First-principles data

Task: estimate the HSE06 on r2SCAN geometries result for an O atom (bonded to 2 In, 1 Ga and 1 Zn; 3.47 Å from the defect) at an O vacancy holding one H (charge +1; as H on metal; the missing O was bonded to 2 In and 2 Ga; nearest metals Ga at 1.9 Å, In at 2.2 Å, Ga at 2.6 Å, In at 2.8 Å and In at 3.5 Å) in amorphous InGaZnO4 cooled from the melt at 270 K/ps (remark: such values missed their lab check; a learned potential made the glass).
Answer: C_Q(¹⁷O) -2.88 MHz